First-principles data

Within HSE06, Ga on Si's site next to N on O's site in α-quartz SiO2 (space group P3221) (charge 0, spin 1, about C1 symmetry, nucleus: O with 2 Si at 1.59 to 1.62 Å, 2.67 Å from the atom with the most spin) is found to have a ¹⁷O HFC principal value A<sub>ii</sub> (lowest in magnitude) of 1.64 MHz, a principal component of A(¹⁷O) with the second-largest magnitude of 2.94 MHz, an oxygen-17 hyperfine interaction tensor eigenvalue farthest from zero of -7.07 MHz and a core-polarization contribution to the ¹⁷O isotropic hyperfine coupling constant of 2.84 MHz.